Simulation summary

TlI in Fm-3m, no. 225 by r2SCAN+rVV10 → shear modulus 6.8 GPa, modulus of elasticity in tension 18.1 GPa, Poisson's ratio 0.34, D_calc 6.55 g/cm³, bulk modulus (K) 18.5 GPa, universal anisotropy index A^U 11 [experiment: TlI (Cmcm): bulk modulus = 17.1 GPa; TlI (yellow, Cmcm): density = 7.09 g/cm³]
LaAgC2O6 in C2/c, no. 15 by r2SCAN → energy above hull (E_hull) 34 meV/atom, cohesion energy 5.85 eV atom⁻¹, D_calc 4.44 g/cm³
PdCuZn6 in C2/m by r2SCAN → DOS at the Fermi level 0.23 per eV per atom
GaCa2Si2 in C2/m, no. 12 by r2SCAN → formation enthalpy -0.51 eV atom⁻¹